Computed values

* Bi3InSSeTe4 (Cm): r2SCAN (remark: doubtful: it includes the strain energy of another functional's geometry) energy relative to the composition-weighted average of In$_{4}$SSeTe$_{4}$ and Bi$_{4}$SSeTe$_{4}$ in their Cm forms 13.94 meV/atom